Calculated properties

Calculations on InLi₂RbBr₅Cl (P1, triclinic) with r²SCAN yield a computed band gap of 3.55 eV.

With r²SCAN, we obtain for Cu₃S₂Se (R3m, rhombohedral) a volume of 18.2 Å³ per atom.

With rSCAN, we obtain for RhVGe (F4̄3m, cubic) an energy of formation of -0.48 eV per atom.

Calculations on ordered Hg₀.₂Mg₀.₈S₀.₂Te₀.₈ (R3m, rhombohedral) with PET-MAD-S 1.6 (machine-learned potential) yield an elastic constant C44 of 11.54 GPa, a Poisson's ratio (Hill average) of 0.344, a longitudinal speed of sound in a polycrystal of 3.601 km/s, a transverse speed of sound in a polycrystal of 1.755 km/s and an elastic Debye temperature of 185.5 K.

Calculations on InGaBAlP₄ (Pm, monoclinic) (under uniaxial strain of -1.2% in the [001] direction) with HSE06 yield a computed band gap of 1.26 eV.

Calculations on SnAlCuTe₄ (I4̄, tetragonal) with MACE-MPA-0 (machine-learned potential) yield a bulk modulus of 28 GPa.

Calculations on Zn₃CaMgSe₅ (Imm2, orthorhombic) with SevenNet-l3i5 (machine-learned potential) yield an energy of formation of -1.00 eV per atom.

Calculations on ZrNbMoN3 (P-3m1) with PBEsol yield a lowest optical phonon at the zone centre (negative if imaginary) of 71.25 cm⁻¹, a resistivity from phonons at 300 K (in the basal plane) of 48.20 μΩ cm, a resistivity from phonons at 300 K (along c) of 92.66 μΩ cm, an electron-phonon coupling constant λ of 0.879 and an electrons' mean free path at 300 K of 2.662 nm.

Calculations on AlBAs₂ (P4̄m2, tetragonal) ((100) in-plane biaxial strain of -3%, no out-of-plane cell relaxation) with r²SCAN yield a mean distance to the nearest neighbour of 2.193 Å, a shortest distance from As to its first shell of neighbours of 2.099 Å and a longest distance from As to its first shell of neighbours of 2.362 Å.

With r²SCAN, we obtain for Au₂TaMg (P4/mmm, tetragonal) (keeping the MgTaIr₂ lattice) a density of states within about 0.2 eV of the Fermi level of 0.517 states/eV per atom, a mean Fermi velocity of 7.001 10⁵ m/s, a Drude plasma energy (mean over directions) of 6.999 eV, a Drude plasma energy (in the basal plane) of 7.590 eV, a Drude plasma energy (along c) of 5.635 eV and a resistivity times mean free path, ρλ (mean over directions) of 7.734 10⁻¹⁶ Ω m².

With HSE06, we obtain for ordered Ag₂AuTa₀.₅Nb₀.₅S₄ (P4̄m2, tetragonal) ((001) in-plane biaxial strain of -3%) a computed smallest direct gap of 2.524 eV, an energy relative to the unstrained cell of 9.324 meV/atom and a mean in-plane stress, positive in tension of -1.881 GPa.

Calculations on AuPd (R3̄m, rhombohedral) with r²SCAN+D3(BJ)-ATM yield a density of states within about 0.2 eV of the Fermi level of 0.600 states/eV per atom, a mean Fermi velocity of 5.278 10⁵ m/s, a Drude plasma energy (mean over directions) of 6.054 eV, a Drude plasma energy (in the basal plane) of 6.186 eV, a Drude plasma energy (along c) of 5.783 eV and a resistivity times mean free path, ρλ (mean over directions) of 9.498 10⁻¹⁶ Ω m².

With r²SCAN, we obtain for AuAgY₂Sr₂Se₂Te₄ (Amm2, orthorhombic) a mean electron mass of 0.63 electron masses.

With PBEsol, we obtain for BaPtAs (P-6m2) (remark: without LO-TO splitting) a top optical phonon of 200 cm⁻¹.

Calculations on AlGa₂As₃ (P3m1, trigonal) (at 4 GPa) with r²SCAN yield a lowest optical phonon at the zone centre (negative if imaginary) of 57.77 cm⁻¹, a mean lattice thermal conductivity at 300 K of 42.69 W/(m K), a lattice thermal conductivity across the c axis at 300 K of 46.02 W/(m K) and a mean lattice thermal conductivity at 300 K with a single isotope of each element of 43.40 W/(m K).

With optB86b-vdW, we obtain for CuAgIrTi (F4̄3m, cubic) a density of states within about 0.2 eV of the Fermi level of 0.669 states/eV per atom and a mean Fermi velocity of 3.918 10⁵ m/s.